First-principles data

crystal, symmetry, case, method, remark, formation enthalpy [eV/atom]
Y2Ni2Au, #65, -, TM, doubtful: it includes the strain energy of another functional's geometry, -0.51
CsKRbAu3As2, R3m, 1 + 1 superlattice, r²SCAN, -, -0.61
HfZrTiN, Cm, 2 + 2 superlattice, vdW-DF-C09, doubtful: it includes the strain energy of another functional's geometry, -1.13
CuRu4, C2/m, -, GGA-PBEsol, -, 0.20
NaPoS2, #141, -, MS2, doubtful: it includes the strain energy of another functional's geometry, -0.56
ordered BaMg2Zn0.5Cd0.5Au, #99, "m/n superlattice, m = 1, n = 1", HSE06, -, -0.38
ordered TlAlPSb0.5As0.5, #6, "m/n superlattice, m = 2, n = 2", MS1, -, -0.12
Ni3HgAl2, #123, -, GGA-PBEsol, -, -0.43
Ti2Co2SiGe, P21/m, 2 + 2 superlattice, PET-OMat-S (machine-learned potential), -, -0.72
Ru3AsP, P3m1, 1 + 1 superlattice, PET-OMAD-S (machine-learned potential), -, -0.27
TiMoCu, #129, -, LDA, doubtful: it includes the strain energy of another functional's geometry, -0.15
ordered Cs0.5Rb0.5ZnP, #164, -, SCAN+rVV10, doubtful: it includes the strain energy of another functional's geometry, -0.52
Ga2TeS, P63mc, -, rev-vdW-DF2, -, -0.46
Cu6SiGe, Pmm2, 1 + 1 superlattice, r²SCAN, -, -0.02
Ni3Pd3Sn2, P21/m, 2 + 2 superlattice, mBEEF, doubtful: it includes the strain energy of another functional's geometry, -0.32
Ba2ZrNbO6, Pmma, 2 + 2 superlattice, LDA, doubtful: it includes the strain energy of another functional's geometry, -3.45
ordered Cr2As0.5P0.5, #129, "m/n superlattice, m = 2, n = 2", HSE06, not the ground state; doubtful: it includes the strain energy of another functional's geometry, 0.14
CsMnBr3, P63/mmc, -, PET-OMat-S (machine-learned potential), not the ground state, -1.40
LaPt4, #139, -, LDA+SOC, -, -0.44
FeCo3Ga2, Cmmm, -, LDA, doubtful: it includes the strain energy of another functional's geometry, -0.24
HfZrN, #10, -, HSE06, -, -1.30
ordered YAgSi0.5Ge0.5, #164, "m/n superlattice, m = 2, n = 2", PET-MAD-S 1.6 (machine-learned potential), -, -0.64
SmMnGa, #129, -, GGA-PBEsol, -, -0.18
CrHfCN, #119, "m/n superlattice, m = 1, n = 1", r2SCAN+rVV10, -, -0.96
SrMg2Ge2, #139, -, GGA-PBEsol, -, -0.48
FeCoNi2, #123, -, MS1, -, -0.15
AgCuCdSnSe2S2, #5, "m/n superlattice, m = 1, n = 1", LDA, -, -0.37
ZrCuGa, P63/mmc, -, LDA, -, -0.48
WSiO4, I41md, -, GGA-PBEsol, -, -2.20
LaPdGa2Ge, #44, -, GGA-PBEsol, -, -0.75
YTaS4, #10, -, SevenNet-0+D3(BJ) (machine-learned potential), -, -1.41
antiperovskite Ca3SnO, #221, -, r²SCAN, -, -1.82